{"formula": "MnZr4N5", "sg": "I4/m", "case": "neutral N vacancy", "xc": "r2SCAN meta-GGA", "total magnetic moment change ΔM upon vacancy formation [Bohr magnetons]": 0.00}
{"formula": "HfTi3N4", "sg": "Pm-3m", "case": "neutral vacancy on the N sublattice (V_N)", "xc": "r2SCAN meta-GGA", "total magnetic moment change ΔM upon vacancy formation [Bohr magnetons]": 0.00}
{"formula": "B13C3N12", "sg": "P-6", "case": "neutral vacancy on the N sublattice (V_N)", "xc": "r2SCAN meta-GGA", "total magnetic moment change ΔM upon vacancy formation [Bohr magnetons]": 0.00}
{"formula": "Y6WO12", "sg": "R-3", "case": "neutral vacancy on the W sublattice (V_W)", "xc": "r2SCAN meta-GGA", "total magnetic moment change ΔM upon vacancy formation [Bohr magnetons]": 0.00}
{"formula": "Gd2Pd2O7", "sg": "Fd-3m", "case": "neutral O vacancy", "xc": "r2SCAN meta-GGA", "total magnetic moment change ΔM upon vacancy formation [Bohr magnetons]": 0.00}
{"formula": "zinc tantalate", "sg": "P42/mnm", "case": "neutral vacancy on the O sublattice (V_O)", "xc": "r2SCAN meta-GGA", "total magnetic moment change ΔM upon vacancy formation [Bohr magnetons]": 0.00}
{"formula": "MgHfGe3O9", "sg": "P-1", "case": "neutral vacancy on the O sublattice (V_O)", "xc": "r2SCAN meta-GGA", "total magnetic moment change ΔM upon vacancy formation [Bohr magnetons]": 0.00}
{"formula": "LaCu3Al4O12", "sg": "Im-3", "case": "neutral vacancy on the O sublattice (V_O)", "xc": "r2SCAN meta-GGA", "total magnetic moment change ΔM upon vacancy formation [Bohr magnetons]": 2}
{"formula": "Li8Ga2As2S3", "sg": "P-3m1", "case": "neutral vacancy on the S sublattice (V_S)", "xc": "r2SCAN meta-GGA", "total magnetic moment change ΔM upon vacancy formation [Bohr magnetons]": 0.00}
{"formula": "Hf12Mo4N15", "sg": "P4/mmm", "case": "neutral vacancy on the N sublattice (V_N)", "xc": "r2SCAN meta-GGA", "total magnetic moment change ΔM upon vacancy formation [Bohr magnetons]": 1.47}
{"formula": "PbCdTeO6", "sg": "C2", "case": "neutral O vacancy", "xc": "r2SCAN meta-GGA", "total magnetic moment change ΔM upon vacancy formation [Bohr magnetons]": 0.00}
{"formula": "Al2Hf5N3", "sg": "R-3m", "case": "neutral Al vacancy", "xc": "r2SCAN meta-GGA", "total magnetic moment change ΔM upon vacancy formation [Bohr magnetons]": 0.00}
{"formula": "ScMo4N6", "sg": "P-31m", "case": "neutral N vacancy", "xc": "r2SCAN meta-GGA", "total magnetic moment change ΔM upon vacancy formation [Bohr magnetons]": 0.00}
{"formula": "Li7BiTe2", "sg": "I4/mmm", "case": "neutral vacancy on the Te sublattice (V_Te)", "xc": "r2SCAN+rVV10", "total magnetic moment change ΔM upon vacancy formation [Bohr magnetons]": 0.00}
{"formula": "CaLa2Co2Si3O12", "sg": "I41/acd", "case": "neutral vacancy on the O sublattice (V_O)", "xc": "r2SCAN+U", "total magnetic moment change ΔM upon vacancy formation [Bohr magnetons]": 0.00}
{"formula": "chalcopyrite InAlAs2", "sg": "I-42d", "case": "neutral vacancy on the In sublattice (V_In)", "xc": "r2SCAN meta-GGA", "total magnetic moment change ΔM upon vacancy formation [Bohr magnetons]": 3}